Computed values

polar Pca2₁ phase of ZrO2 with 3.12 cat.% Be and compensating vacancies on 1.56% of O sites, ε_biax = -2%, (001) film, one Zr31BeO63 SQS, monodomain, axes: 1 long, 3 along P (P = 0 in fluorite) by DFT (PBEsol) (remark: not checked against measurements; functionals disagree widely) -> clamped-film piezoelectric coefficient d33,f along the film normal -3.25 pm/V
rhombohedral Bi2Te3, fluorine replacing tellurium (F_Te), Wyckoff 3a site with 6 Bi neighbours, mean distance 3.27 Å, chemical potentials set to the elemental phases by r²SCAN+rVV10 with HSE06 band edges (remark: not checked against measurements) -> midgap formation energy -2.02 eV, most stable charge state with the Fermi level at midgap 1 e
amorphous InGaZnO4 with one O atom replaced by N, at an O site originally bonded to Ga at 1.92 Å, Zn at 2.00 Å, Ga at 2.11 Å, In at 2.25 Å, Fermi level at the conduction band minimum, against ½N2 and ½O2 by DD-PBE0 (remark: a learned potential made the glass; not checked against measurements, and a related check on crystals missed; one site in one model) -> formation energy in charge state +1 6.18 eV, formation energy in charge state -1 3.34 eV
fifth transition state in the aqueous cleavage of the Si-N bond of Si(NH2)2(OH)-N(SiH3)2 (a cluster model of silicon nitride) by HF, 3 further explicit waters, etchant at 1 mol/L, associative path; at this point: H transfer by ωB97M-V/SMD//B3LYP-D4 -> Wiberg index of the scissile Si–N bond to the leaving group 0.40, central Si atomic charge (IAO) 1.79 e, IAO atomic charge on the departing N atom -1.10 e
AlN, nickel replacing aluminum (Ni_Al), defect conc. 1E20/cm³, zero charge, 3 unpaired e⁻, directional avg. by PBEsol (partly with r²SCAN force constants) + T-matrix and Boltzmann transport (remark: the same calculation in r2SCAN missed its lab check; leaves out scattering by the defect's spin or reorientation) -> lattice contribution to the thermal conductivity at 200 K 251 W/m·K, lattice contribution to the thermal conductivity at 400 K 124 W/m·K, lattice contribution to the thermal conductivity at 600 K 84.7 W/m·K
native oxide of tungsten, modeled as amorphous WO3 with 4.1 OH per nm², reaction Hf(NO3)4 → Hf(NO3)3* + NO3*, 1.46 nm² supercell by HSE06-D3(BJ)//r²SCAN+rVV10 (remark: not checked against measurements; one patch of a glass that a learned potential made) -> ΔE_rxn (separated reactants → adsorbed products, surface annealed) -1.01 eV
AlMe2Cl adsorbed on fluorinated rutile TiO2(110), with 5.2 terminal F and 5.2 bridging F per nm², coverage 0.87 per nm², intact by rev-vdW-DF2//r²SCAN+rVV10 (remark: not checked against measurements; the gap nearly closes, so it's sensitive to the cell and method; depends on the slab's thickness; counts from the monomer, though the vapour can be largely dimers; the surface is metastable, as it has a lower form; at best metastable, as a reacted form is lower in r2SCAN+rVV10) -> binding energy to the surface (negative if bound) -1.05 eV
amorphous Al2O3 with 7.2 OH per nm², MoO2Cl2 adsorbed on a full inhibitor layer of benzotriazole (bound by benzotriazole + OH* → C6H4N3* + H2O; 3.6 per nm²), less one molecule per cell,, 1.11 nm² cell by transition-state theory on r²SCAN+rVV10 (remark: not checked against measurements; one patch of a glass that a learned potential made; the slab has a lower form; with estimated vibrations) -> activation energy for molecular desorption from the Arrhenius equation at 400 °C 1.27 eV, log10(A_des / s⁻¹) for molecular desorption at 400 °C 18.3, log10[k_des,mol (s⁻¹)] at 250 °C 6.1, log10[k_des,mol (s⁻¹)] at 400 °C 8.9, log10[k_des,mol (s⁻¹)] at 550 °C 10.6
reaction [Pt(OH)4(H2O)2] + Cl⁻ + H⁺ ⇌ [PtCl(OH)3(H2O)2] + H2O in aqueous solution by ωB97M-V/SMD//B3LYP-D4 with no outer waters and a literature proton hydration energy (remark: not checked against measurements, and ωB97M-V/SMD's mean absolute error on binding constants is 8.1 log units) -> decimal logarithm of the equilibrium constant K at 25 °C 12.7, standard-state reaction Gibbs free energy (25 °C) -72.3 kJ/mol
baddeleyite (ZrO2), carbon replacing oxygen (C_O), charge +3, spin 1/2, on the O site with 3 Zr at a mean 2.09 Å, about C1 symmetry, nucleus: Zr with 6 O at 2.06 to 2.21 Å and 1 C at 2.33 Å, 2.33 Å from the atom with the most spin by HSE06 hybrid DFT (remark: the isotropic part lacks core polarization) -> ⁹¹Zr anisotropic hyperfine coupling constant b (A∥ = a + 2b) -11.7 MHz
SiH4 adsorbed on the Mo (111) facet by r²SCAN+rVV10//rev-vdW-DF2 (remark: the same calculation in rev-vdW-DF2 missed its lab check; some starts fell apart, so it may be short-lived) -> ΔE_ads (negative for stable adsorption) -1.58 eV
SiH2Cl* dissociation to SiH2* + Cl* on Si-terminated RhSi(011), a MnP-type structure indexed with b < a < c by harmonic transition-state theory on rev-vdW-DF2 (remark: this method missed its lab check on barriers) -> log10(k1/s⁻¹), forward step, T = 200 °C 11.8, log10(k1/s⁻¹), forward step, T = 300 °C 12.0, log10(k1/s⁻¹), forward step, T = 400 °C 12.1, log10 of the reverse rate coefficient in s⁻¹ per surface site at 300 °C, for unit coverages of the reacting species 10.1
the reaction 5 TaCl5(g) + 25/4 N2H4(g) → Ta5N6(s) + 13/4 N2(g) + 25 HCl(g) by r²SCAN+rVV10//rev-vdW-DF2 (remark: this method missed its lab check, putting depositions too far uphill) -> ΔE_rxn (electronic) 5.33 eV, reaction free energy ΔG(T = 200 °C, pi = 1 bar for each gas) -7.76 eV, reaction free energy ΔG(T = 300 °C, pi = 1 bar for each gas) -9.88 eV, reaction free energy ΔG(T = 400 °C, pi = 1 bar for each gas) -12.02 eV
O-covered TiN(111) (1 ML O in the sites the next N layer would occupy), 1/3 of the O carrying H, reaction O-H* + MoO2Br2 → O-MoOBr2(OH)*, 0.93 nm² supercell by r²SCAN+rVV10 (remark: not checked against measurements) -> ΔE, separated reactants → adsorbed products -1.49 eV
amorphous SiO2 network, one Cl2 molecule, at the top of the barrier for crossing a ring of 9 Si and 9 O at one periodic cell's bottleneck, centred 2.46 Å from the nearest atom of the undisturbed structure, closest gas–glass contact Cl–O 2.85 Å by r²SCAN+rVV10 (remark: a learned potential made the glass) -> Bader charge q_mol of the molecule 0.01 e, bond length of the molecule 1.978 angstrom, largest single-atom displacement of the glass network 0.37 angstrom, strain energy E_strain of the host glass 0.22 eV
gas-phase dissociative ionization e⁻ + Co(C2Me2)(CO)(NO) → Co(C2Me2)(NO) + CO⁺ + 2 e⁻, C2Me2: 2-butyne by PBE0-D3(BJ)//ωB97X-D3(BJ) (remark: not checked against measurements) -> reaction threshold energy from thermochemistry at 0 K 15.38 eV
HfO2:Lu (18.8 cat%) in the monoclinic P21/c phase with compensating V_O on 4.69% of sites, relaxed lattice parameters and positions (zero stress), one Hf26Lu6O61 SQS, no configurational averaging by r²SCAN+rVV10 (remark: not checked against measurements) -> Hill bulk modulus, BH 186 GPa, Hill-averaged shear modulus 91 GPa
Si vacancy close to the SiO2/strained Si0.75Ge0.25(001) interface (in-plane lattice constant of Si), 2.0 Å from interface 2 on the Si0.75Ge0.25 side, site with 4 Si neighbors by HSE06 hybrid DFT (remark: one site in one model; one charge is only metastable; the defect moves or rebonds away from this site; includes a wider rearrangement of the stack; not converged with the cell's size; this method missed its lab check) -> -1/-2 CTL relative to the Si0.75Ge0.25 VBM 1.15 eV, EC − Et (-1/-2, Si0.75Ge0.25) -0.23 eV, thermodynamic transition level ε(-1/-2) relative to the valence band maximum of amorphous SiO2 5.54 eV, EC − Et (-1/-2, a-SiO2) 1.93 eV
transfer of one hydrogen atom from (CH3)2NNH2* to the surface, leaving CH3N(CH2)NH2*, on Ru(0001) initially covered with 1.9 EtCp groups/nm², surface cell area 1.59 nm² by RPBE//rev-vdW-DF2 (remark: the clean surface's cell may differ in width) -> change in apparent activation energy relative to the clean surface, both measured from the gas phase 1.16 eV
the aqueous equilibrium [In(H2O)6]³⁺ + C6H6NO6³⁻ ⇌ [In(C6H6NO6)(H2O)3] + 3 H2O, ligand, in any protonation state: nitrilotriacetate by r²SCAN-D4/SMD//B3LYP-D4 with no outer waters (remark: the same calculation in ωB97M-V/SMD missed its lab check; the method's mean absolute error on like measurements is 8.8 log units) -> log10 of the association constant at 25 °C 43.8
interstitial S inside the layer in free-standing monolayer WSSe (Janus 2H) by rev-vdW-DF2 -> stable charge state at midgap Fermi level 0.00 e
reaction of HF with Ga(OH)2(H2O)–AsH2 (model compound for GaAs) that cleaves the Ga–As linkage in aqueous solution, plus 3 explicit H2O, etchant conc. 1 M, route beginning with attachment of the incoming group to the metal by r²SCAN-D4/SMD//B3LYP-D4 (remark: this method missed its lab check; the metal has fewer neighbors than in many solids, so may react far more easily than its film; the metal may hold too few waters; ωB97M-V's barriers on metals are below measured ones) -> effective activation Gibbs energy at 25 °C (maximum rise above the lowest preceding minimum, reactants included) 67.6 kJ/mol, common logarithm of the transition-state theory (TST) rate per bond per second in 1 molar etchant at 25 °C 1.0
Ir (Fm-3m), A step (close-packed, with a square microfacet) on the (111) surface, unreconstructed, one layer high, from the vicinal (112) surface with terraces 6.3 Å wide by DFT (PBEsol) (remark: such dipoles came out smaller than the few measured ones) -> step-edge dipole p_step per unit cell along the step (positive if the work function drops) 0.126 D
(Sr, Ti) co-doped layered hexagonal GaN with 8.33% Sr and 8.33% Ti on the cation sites, layers held flat, relaxed lattice parameters and positions (zero stress), one Ga40Sr4Ti4N48 SQS, no configurational averaging by DFT (PBEsol) (remark: not checked against measurements) -> a-axis lattice constant 3.406 angstrom, cell length c 4.676 angstrom